Computed values

Within DFT-HSE06, Nb replacing Hf near the interface of an amorphous HfO₂ layer on amorphous SiO₂ (0.2 Å into the amorphous HfO2 from interface 2, at a site bonded to 7 O) (remark: one site in one model) is found to have a total spin magnetization in charge state 0 of 1 Bohr magnetons, a Nb–O bond length, the shortest bond of the Nb atom, in charge state 0 of 1.996 Å, a partial charge of the niobium atom from intrinsic atomic orbitals, charge state 0 of 1.66 e and a highest Hirshfeld atomic spin density, on Nb, q = 0 of 0.80 Bohr magnetons.
Within DFT-HSE06, model 3 of an N-containing O vacancy near the interface of SiO₂ on Si(001) (0.3 Å into the Si from interface 1) (remark: one site in one model) is found to have a total spin magnetization in charge state -1 of 0.00 Bohr magnetons, a N–Si bond length, the shortest bond of the N atom, in charge state -1 of 1.629 Å and a partial charge of the nitrogen atom from intrinsic atomic orbitals, charge state -1 of -1.13 e.
Within DFT-HSE06, an As vacancy near the interface of Al₀.₂₅Ga₀.₇₅As strained in-plane to the GaAs(001) lattice (3.5 Å into the GaAs from interface 1, at a site bonded to 4 Ga) (remark: one site in one model) is found to have a total spin magnetization in charge state 0 of 1 Bohr magnetons, a minimum gallium–gallium separation across the vacancy in the 0 charge state of 2.89 Å and a highest Hirshfeld atomic spin density, on Ga, q = 0 of 0.31 Bohr magnetons.
Within DFT-HSE06, interstitial hydrogen near the 4H-SiC(11-20)/SiO₂ interface (1.5 Å into the 4H-SiC from interface 1, bonded to 1 C + 1 Si at charge +1, bonded to 2 Si at charge -1) (remark: one site in one model) is found to have a total spin magnetization in charge state 0 of 1 Bohr magnetons, a H–C bond length, the shortest bond of the H atom, in charge state 0 of 1.080 Å, a partial charge of the hydrogen atom from intrinsic atomic orbitals, charge state 0 of 0.17 e and a highest Hirshfeld atomic spin density, on Si, q = 0 of 0.57 Bohr magnetons.
Within DFT-HSE06, a Si dangling bond (backed by two N and one O) with added S near the interface of Si4O5N2 on Si(001) (4.1 Å into the amorphous Si4O5N2 from interface 1) (remark: one site in one model; the passivant also bonds to other atoms) is found to have a total spin magnetization in charge state -1 of 0.00 Bohr magnetons, a S–Si bond length, the shortest bond of the S atom, in charge state -1 of 2.116 Å and a partial charge of the sulfur atom from intrinsic atomic orbitals, charge state -1 of -0.48 e.
Within DFT-HSE06, B_Si + H near the HfO₂/Si(001) interface (0.0 Å into the amorphous HfO2 from interface 1, the upper (001) face of Si against HfO2) (remark: one site in one model) is found to have a total spin magnetization in charge state -2 of 0.00 Bohr magnetons.
Within DFT-HSE06, a Si vacancy with added H near the interface of HfSiO4 on Si(001) (3.1 Å into the Si from interface 1, the upper (001) face of Si against HfSiO4) (remark: one site in one model; the defect moves or rebonds away from this site; its rebonding leaves an atom further out short of a bond; its depth differs with its charge) is found to have a total spin magnetization in charge state +2 of 1 Bohr magnetons, a H–Si bond length, the shortest bond of the H atom, in charge state +2 of 1.614 Å, a partial charge of the hydrogen atom from intrinsic atomic orbitals, charge state +2 of -0.12 e and a highest Hirshfeld atomic spin density, on Si, q = +2 of 0.49 Bohr magnetons.
Within DFT-HSE06, interstitial-type O defect near the boundary of non-crystalline ZrO₂ on non-crystalline Al₂O₃ (2.6 Å into the amorphous Al2O3 from interface 2, bonded to 2 Al + 1 O at charge +2, bonded to 3 Al at charge -2) (remark: one site in one model) is found to have a total spin magnetization in charge state 0 of 0.00 Bohr magnetons, a shortest bond length of the O atom, to O, charge state 0 of 1.470 Å and a partial charge of the oxygen atom from intrinsic atomic orbitals, charge state 0 of -0.46 e.
Within DFT-HSE06, interstitial H near the interface of SiO2 on GaN(1-100) (4.6 Å into the amorphous SiO2 from interface 1, bonded to 1 O at charge +1, bonded to 1 Si at charge -1) (remark: one site in one model) is found to have a total spin magnetization in charge state 0 of 1 Bohr magnetons, a partial charge of the hydrogen atom from intrinsic atomic orbitals, charge state 0 of 0.01 e and a highest Hirshfeld atomic spin density, on H, q = 0 of 0.87 Bohr magnetons.
the As_Ga point defect near the Al₂O₃/As-terminated In₀.₅Ga₀.₅As(001) heterointerface (5.4 Å into the In0.5Ga0.5As from interface 2, the lower As-terminated (001) face of In0.5Ga0.5As against Al2O3, at a site bonded to 4 As) was studied in DFT-HSE06 (remark: one site in one model), where its total spin magnetization in charge state +2 equals 0.00 Bohr magnetons, its shortest bond length of the As atom, to As, charge state +2 equals 2.491 Å and its partial charge of the arsenic atom from intrinsic atomic orbitals, charge state +2 equals 0.32 e.
Hf on Si's site near the interface of SiO2 on Si0.75Ge0.25(001) strained to Si (1.4 Å into the amorphous SiO2 from interface 1, at a site bonded to 4 O) was studied in DFT-HSE06 (remark: one site in one model), where its total spin magnetization in charge state 0 equals 0.00 Bohr magnetons, its Hf–O bond length, the shortest bond of the Hf atom, in charge state 0 equals 1.907 Å and its partial charge of the hafnium atom from intrinsic atomic orbitals, charge state 0 equals 1.66 e.
the hydrogen interstitial (H_i) in the vicinity of the monolayer MoS₂/a-Al₂O₃ interface (0.4 Å into the amorphous Al2O3 from interface 1, bonded to 1 O at charge +1, bonded to 1 S at charge -1) was studied in HSE06+D3(BJ) (remark: one site in one model), where its total spin magnetization in charge state +1 equals 0.00 Bohr magnetons, its H–O bond length, the shortest bond of the H atom, in charge state +1 equals 0.964 Å and its partial charge of the hydrogen atom from intrinsic atomic orbitals, charge state +1 equals 0.39 e.